HfCp(NMe2)3 adsorbed on bare Co(0001), coverage 0.68 per nm², intact | rev-vdW-DF2 (remark: the program warned about an electronic state) | shortest adsorbate–surface N–Co distance: 2.12 Å